Calculated properties

## titanium aluminide (TiAl) (space group P4/mmm), L1₀, hydrostatic tensile stress
r2SCAN results
remark: run without spin, though a magnetic state lies lower at the highest stress
strain energy at 12% mean linear strain: 563.4 meV/atom
strain energy at 14% mean linear strain: 725.8 meV/atom
strain energy at 16% mean linear strain: 897.5 meV/atom
strain energy at 18% mean linear strain: 1075.7 meV/atom
strain energy at 20% mean linear strain: 1257.8 meV/atom

## Mo (space group Im-3m), ordered alloy with S on 1 of 16 Mo sites, neutral Mo15S cell of symmetry P4mm, in tension along [100], other stresses relaxed
r2SCAN results
remark: the cell distorts with no load, and only one orientation of that was followed
E$_{strain}$ at tensile strain ε = 1%: 1.4 meV/atom
E$_{strain}$ at tensile strain ε = 2.5%: 8.8 meV/atom
E$_{strain}$ at tensile strain ε = 5%: 33.5 meV/atom
E$_{strain}$ at tensile strain ε = 7.5%: 70.4 meV/atom
E$_{strain}$ at tensile strain ε = 10%: 114.7 meV/atom
E$_{strain}$ at tensile strain ε = 12.5%: 161.9 meV/atom

## ZrN (space group Fm-3m), in tension along [110], other stresses relaxed
r2SCAN results
remark: past the first instability in r2SCAN
E$_{strain}$ at tensile strain ε = 37.5%: 906.1 meV/atom
E$_{strain}$ at tensile strain ε = 40%: 982.3 meV/atom
E$_{strain}$ at tensile strain ε = 42.5%: 1057.9 meV/atom
E$_{strain}$ at tensile strain ε = 45%: 1132.2 meV/atom

## Cu (space group Fm-3m), ordered alloy with Pt on 1 of 16 Cu sites, neutral Cu15Pt cell of symmetry Im-3m, in tension along [110], other stresses relaxed
r2SCAN results
E$_{strain}$ at tensile strain ε = 1%: 0.6 meV/atom
E$_{strain}$ at tensile strain ε = 2.5%: 3.2 meV/atom
E$_{strain}$ at tensile strain ε = 5%: 10.6 meV/atom
E$_{strain}$ at tensile strain ε = 6.2%: 15.2 meV/atom
E$_{strain}$ at tensile strain ε = 7.5%: 19.9 meV/atom
E$_{strain}$ at tensile strain ε = 8.8%: 24.6 meV/atom